Calculated properties

When a 2D sheet of ordered Hf0.75Ti0.25Te2 [R-3m, No. 166] (layer count 2) is calculated with MS-B86bl, the workfunction is 4.8 eV.

We ran DFT-HSE06 on a (110)-oriented surface of Bi5Ga2Ba5 [C2/m, No. 12] (4.5 Å thick) and found that its workfunction is 2.9 eV.

We ran DFT-HSE06 on a (110)-oriented surface of PdPt4Fe [P4/mmm, No. 123] (3.9 Å thick) (remark: doubtful) and found that its workfunction is 5.4 eV.

We ran vdW-DF2 on a (11-20)-oriented surface of Co3RhRu3 [R3m, No. 160] (3.9 Å thick) and found that its workfunction is 4.4 eV.